Calculated properties

Ti3Pt4Sb4 (space group I-42m), holes | HSE06 with spin–orbit coupling | Seebeck coefficient at 300 K (doping 1e+18 per cm³) 620 μV/K | Seebeck coefficient at 300 K (doping 1e+19 per cm³) 423 μV/K | Seebeck coefficient at 300 K (doping 1e+20 per cm³) 236 μV/K | Seebeck coefficient at 300 K (doping 1e+21 per cm³) 93 μV/K
CaTiTeO6 (space group P-31c), electrons | HSE06 with spin–orbit coupling | Seebeck coefficient at 300 K (doping 1e+18 per cm³) -566 μV/K | Seebeck coefficient at 300 K (doping 1e+19 per cm³) -370 μV/K | Seebeck coefficient at 300 K (doping 1e+20 per cm³) -186 μV/K | Seebeck coefficient at 300 K (doping 1e+21 per cm³) -45 μV/K
monoclinic MoK₂O₄ (space group C2/m, no. 12), conduction electrons | r2SCAN with spin–orbit coupling | Seebeck coefficient at 300 K (doping 1e+18 per cm³) -664 μV/K | Seebeck coefficient at 300 K (doping 1e+19 per cm³) -465 μV/K | Seebeck coefficient at 300 K (doping 1e+20 per cm³) -268 μV/K | Seebeck coefficient at 300 K (doping 1e+21 per cm³) -85 μV/K
rhombohedral NdTlSe₂ (space group R-3m, no. 166), holes | HSE06 | Seebeck coefficient at 300 K (doping 1e+18 per cm³) 324 μV/K | Seebeck coefficient at 300 K (doping 1e+19 per cm³) 145 μV/K | Seebeck coefficient at 300 K (doping 1e+20 per cm³) 42 μV/K
2H-CuScO2 (space group P63/mmc), holes | r2SCAN with spin–orbit coupling | Seebeck coefficient at 300 K (doping 1e+18 per cm³) 834 μV/K | Seebeck coefficient at 300 K (doping 1e+19 per cm³) 636 μV/K | Seebeck coefficient at 300 K (doping 1e+20 per cm³) 437 μV/K | Seebeck coefficient at 300 K (doping 1e+21 per cm³) 237 μV/K
trigonal TaGa₃Ba₃Si₂O₁₄ (space group P321, no. 150), holes | HSE06 with spin–orbit coupling | Seebeck coefficient at 300 K (doping 1e+18 per cm³) 697 μV/K | Seebeck coefficient at 300 K (doping 1e+19 per cm³) 498 μV/K | Seebeck coefficient at 300 K (doping 1e+20 per cm³) 301 μV/K | Seebeck coefficient at 300 K (doping 1e+21 per cm³) 110 μV/K
rhombohedral Ta₃LaSr₃O₁₂ (space group R3m, no. 160), holes | r2SCAN with spin–orbit coupling | Seebeck coefficient at 300 K (doping 1e+18 per cm³) 710 μV/K | Seebeck coefficient at 300 K (doping 1e+19 per cm³) 512 μV/K | Seebeck coefficient at 300 K (doping 1e+20 per cm³) 319 μV/K | Seebeck coefficient at 300 K (doping 1e+21 per cm³) 150 μV/K
monoclinic V₂Ca₂O₇ (space group C2/m, no. 12), holes | r2SCAN with spin–orbit coupling | Seebeck coefficient at 300 K (doping 1e+18 per cm³) 740 μV/K | Seebeck coefficient at 300 K (doping 1e+19 per cm³) 541 μV/K | Seebeck coefficient at 300 K (doping 1e+20 per cm³) 344 μV/K | Seebeck coefficient at 300 K (doping 1e+21 per cm³) 159 μV/K
orthorhombic GaYBa₂Te₅ (space group Cmc2₁, no. 36), conduction electrons | r2SCAN with spin–orbit coupling (remark: The undoped crystal's own electrons and holes change the coefficient by 10 μV/K or more up to 10¹⁸ per cm³ at 600 K and up to 10¹⁹ at 900 K, and the second set's often at heavier doping and lower temperature too. Those values hang on the gap, and on giving electrons and holes the same relaxation time. r2SCAN usually makes a gap too narrow. HSE06 gives these bands a gap of 0.82 eV) | Seebeck coefficient at 300 K (doping 1e+18 per cm³) -352 μV/K | Seebeck coefficient at 300 K (doping 1e+19 per cm³) -175 μV/K | Seebeck coefficient at 300 K (doping 1e+20 per cm³) -67 μV/K
HgCd2S3 (space group Cmc21), electrons | r2SCAN with spin–orbit coupling | Seebeck coefficient at 300 K (doping 1e+18 per cm³) -228 μV/K | Seebeck coefficient at 300 K (doping 1e+19 per cm³) -81 μV/K | Seebeck coefficient at 300 K (doping 1e+20 per cm³) -23 μV/K
orthorhombic MgCaBaAs₂ (space group Cmc2₁, no. 36), conduction electrons | HSE06 with spin–orbit coupling | Seebeck coefficient at 300 K (doping 1e+18 per cm³) -388 μV/K | Seebeck coefficient at 300 K (doping 1e+19 per cm³) -198 μV/K | Seebeck coefficient at 300 K (doping 1e+20 per cm³) -63 μV/K | Seebeck coefficient at 300 K (doping 1e+21 per cm³) -29 μV/K
Ba2Ta2O7 (space group Cmcm), electrons | HSE06 with spin–orbit coupling | Seebeck coefficient at 300 K (doping 1e+18 per cm³) -554 μV/K | Seebeck coefficient at 300 K (doping 1e+19 per cm³) -357 μV/K | Seebeck coefficient at 300 K (doping 1e+20 per cm³) -173 μV/K | Seebeck coefficient at 300 K (doping 1e+21 per cm³) -66 μV/K
triclinic Ca₅Ge₃O₁₁ (space group P-1, no. 2), holes | r2SCAN with spin–orbit coupling (remark: The holes are so heavy that they may hop rather than move in bands, which the calculation assumes) | Seebeck coefficient at 300 K (doping 1e+18 per cm³) 686 μV/K | Seebeck coefficient at 300 K (doping 1e+19 per cm³) 488 μV/K | Seebeck coefficient at 300 K (doping 1e+20 per cm³) 290 μV/K | Seebeck coefficient at 300 K (doping 1e+21 per cm³) 98 μV/K
K2PtTe2 (space group Immm), holes | r2SCAN with spin–orbit coupling (remark: The undoped crystal's own electrons and holes change the coefficient by 10 μV/K or more up to 10¹⁹ per cm³ at 900 K, and the second set's often at heavier doping and lower temperature too. Those values, of which some even have their sign reversed, hang on the gap, and on giving electrons and holes the same relaxation time. r2SCAN usually makes a gap too narrow. HSE06 gives these bands a gap of 1.39 eV) | Seebeck coefficient at 300 K (doping 1e+18 per cm³) 659 μV/K | Seebeck coefficient at 300 K (doping 1e+19 per cm³) 462 μV/K | Seebeck coefficient at 300 K (doping 1e+20 per cm³) 280 μV/K | Seebeck coefficient at 300 K (doping 1e+21 per cm³) 142 μV/K
Sr4CaO5 (space group I4/m), holes | HSE06 with spin–orbit coupling | Seebeck coefficient at 300 K (doping 1e+18 per cm³) 668 μV/K | Seebeck coefficient at 300 K (doping 1e+19 per cm³) 471 μV/K | Seebeck coefficient at 300 K (doping 1e+20 per cm³) 285 μV/K | Seebeck coefficient at 300 K (doping 1e+21 per cm³) 150 μV/K
monoclinic Ti₃PbO₇ (space group P2₁/m, no. 11), holes | r2SCAN with spin–orbit coupling | Seebeck coefficient at 300 K (doping 1e+18 per cm³) 642 μV/K | Seebeck coefficient at 300 K (doping 1e+19 per cm³) 444 μV/K | Seebeck coefficient at 300 K (doping 1e+20 per cm³) 248 μV/K | Seebeck coefficient at 300 K (doping 1e+21 per cm³) 69 μV/K
stannite ZnCu₂SiTe₄ (space group I-42m, no. 121), conduction electrons | HSE06 with spin–orbit coupling | Seebeck coefficient at 300 K (doping 1e+18 per cm³) -371 μV/K | Seebeck coefficient at 300 K (doping 1e+19 per cm³) -187 μV/K | Seebeck coefficient at 300 K (doping 1e+20 per cm³) -64 μV/K
orthorhombic Sb₂SeS₂ (space group Pnma, no. 62), conduction electrons | r2SCAN with spin–orbit coupling (remark: The undoped crystal's own electrons and holes change the coefficient by 10 μV/K or more up to 10¹⁸ per cm³ at 600 K and up to 10¹⁹ at 900 K, and the second set's often at heavier doping and lower temperature too. Those values hang on the gap, and on giving electrons and holes the same relaxation time. r2SCAN usually makes a gap too narrow. HSE06 gives these bands a gap of 0.73 eV) | Seebeck coefficient at 300 K (doping 1e+18 per cm³) -526 μV/K | Seebeck coefficient at 300 K (doping 1e+19 per cm³) -334 μV/K | Seebeck coefficient at 300 K (doping 1e+20 per cm³) -179 μV/K | Seebeck coefficient at 300 K (doping 1e+21 per cm³) -41 μV/K
gamma-BeLi₂SiO₄, holes | r2SCAN with spin–orbit coupling | Seebeck coefficient at 300 K (doping 1e+18 per cm³) 620 μV/K | Seebeck coefficient at 300 K (doping 1e+19 per cm³) 423 μV/K | Seebeck coefficient at 300 K (doping 1e+20 per cm³) 235 μV/K | Seebeck coefficient at 300 K (doping 1e+21 per cm³) 116 μV/K
cubic CaRbH₃ (space group Pm-3m, no. 221), holes | HSE06 with spin–orbit coupling | Seebeck coefficient at 300 K (doping 1e+18 per cm³) 774 μV/K | Seebeck coefficient at 300 K (doping 1e+19 per cm³) 576 μV/K | Seebeck coefficient at 300 K (doping 1e+20 per cm³) 379 μV/K | Seebeck coefficient at 300 K (doping 1e+21 per cm³) 193 μV/K
trigonal WY₂Ba₃O₉ (space group P-3m1, no. 164), conduction electrons | HSE06 with spin–orbit coupling | Seebeck coefficient at 300 K (doping 1e+18 per cm³) -556 μV/K | Seebeck coefficient at 300 K (doping 1e+19 per cm³) -365 μV/K | Seebeck coefficient at 300 K (doping 1e+20 per cm³) -221 μV/K | Seebeck coefficient at 300 K (doping 1e+21 per cm³) -108 μV/K
monoclinic Ni₄Ti₂HfAs₄ (space group Pm, no. 6), conduction electrons | HSE06 with spin–orbit coupling | Seebeck coefficient at 300 K (doping 1e+18 per cm³) -3 μV/K | Seebeck coefficient at 300 K (doping 1e+19 per cm³) -3 μV/K | Seebeck coefficient at 300 K (doping 1e+20 per cm³) -8 μV/K | Seebeck coefficient at 300 K (doping 1e+21 per cm³) -26 μV/K
orthorhombic TiNaCsO₃ (space group Cmcm, no. 63), holes | r2SCAN with spin–orbit coupling | Seebeck coefficient at 300 K (doping 1e+18 per cm³) 720 μV/K | Seebeck coefficient at 300 K (doping 1e+19 per cm³) 522 μV/K | Seebeck coefficient at 300 K (doping 1e+20 per cm³) 324 μV/K | Seebeck coefficient at 300 K (doping 1e+21 per cm³) 129 μV/K
trigonal BiSrSbO₆ (space group P-31c, no. 163), holes | r2SCAN with spin–orbit coupling (remark: The holes are so heavy that they may hop rather than move in bands, which the calculation assumes) | Seebeck coefficient at 300 K (doping 1e+18 per cm³) 740 μV/K | Seebeck coefficient at 300 K (doping 1e+19 per cm³) 542 μV/K | Seebeck coefficient at 300 K (doping 1e+20 per cm³) 344 μV/K | Seebeck coefficient at 300 K (doping 1e+21 per cm³) 151 μV/K